Computed values

At the PBEsol level, the band of the bend of OH bonded to Si (mixed with the Si-O stretch of OH bonded to Si; the lower in wavenumber of 2 such; one mode per cell) at the reacting site before the step Hf-O-H* + AlMe3 → Hf-O-AlMe2* + CH4 (earlier: HfCl4 binds at O-H and loses Cl as HCl, then H2O replaces the grafted group's Cl with OH, releasing HCl (three times)) on SiO2(101) (α-cristobalite, 4.9 single silanols/nm²) (A_cell = 1.6 nm²) (remark: not checked against measurements) shows an infrared intensity (per cell, field normal to the surface) of 5.3 km/mol.